First-principles data

Y2Mn5Co12 (#160) was studied in r2SCAN, where its formation energy equals -0.11 eV/atom.
Y3C (#71) was studied in optB86b-vdW, where its formation energy equals -0.22 eV/atom.
BaCaTi2O6 (#107) was studied in HSE06, where its formation energy equals -3.21 eV/atom.
Within r2SCAN, YInSn2 (#65) is found to have a formation energy of -0.45 eV/atom.
Within HSE06+D3, BiGa2S4 (#126) is found to have a formation energy of -0.70 eV/atom.
Within PBEsol, La2Te (I4/mmm) is found to have a formation energy of -1.09 eV/atom.
BaTl2 (#194) (without spin polarization) was studied in r2SCAN, where its formation energy equals -0.51 eV/atom.
Within r2SCAN, Al2C (#194) is found to have a formation energy of -0.07 eV/atom.
Within r2SCAN, CdZn2Te3 (#9) is found to have a formation energy of -0.56 eV/atom.
AuAs2 (#205) was studied in r2SCAN, where its formation energy equals 0.00 eV/atom.
CuNiV4O12 (#2) was studied in r2SCAN+U, where its formation energy equals -2.04 eV/atom.
Within r2SCAN, B1 BeTe is found to have a formation energy of 0.12 eV/atom.
Within r2SCAN, V2SnC MAX phase (P63/mmc) is found to have a formation energy of -0.39 eV/atom.
KY3F10 (#225) was studied in r2SCAN0, where its formation energy equals -4.41 eV/atom.
Within r2SCAN, Ba2GdReO6 (Fm-3m) is found to have a formation energy of -2.88 eV/atom.
In2TeSe2 (#109) was studied in r2SCAN+rVV10, where its formation energy equals -0.58 eV/atom.